1. hydroxylated α-Al2O3(0001) (15.3 bridging OH/nm²), ordered monolayer of the aminosilane C22H49NSi (O-H* + R-SiMe2(NMe2) → O-SiMe2R* + HNMe2, R = octadecyl), 3.41 molecules per nm², 2 per cell: optB88-vdW on rev-vdW-DF2 geometries (remark: not checked against measurements) ΔE_rxn per molecule (vs uncoated surface + gas, negative if favourable) -1.42 eV
2. bare Cu(111), ordered monolayer of the phosphonic acid C18H39O3P (R-PO(OH)2 → RPO3H* + ½ H2, R = octadecyl), 3.64 molecules per nm², 1 per cell: optB88-vdW on rev-vdW-DF2 geometries (remark: not checked against measurements) ΔE_rxn per molecule (vs uncoated surface + gas, negative if favourable) -3.49 eV
3. bare (-111)-oriented monoclinic HfO2 surface, ordered monolayer of the carboxylic acid C13H26O2 (R-COOH → RCOO* + H*, R = dodecyl, H* on a surface anion), 2.29 molecules per nm², 1 per cell: r2SCAN+rVV10 on rev-vdW-DF2 geometries (remark: not checked against measurements) ΔE_rxn per molecule (vs uncoated surface + gas, negative if favourable) -3.71 eV